First-principles data

Crystal	Space group	Theory	Result
Fe3NiSi2	Amm2	PBEsol	average distance from Ni to its 14 nearest neighbors 2.568 Å
RuNiPtAl$_3$	C2/m	r2SCAN	average distance from Ni to its 14 nearest neighbors 2.740 Å; average distance from Pt to its 14 nearest neighbors 2.749 Å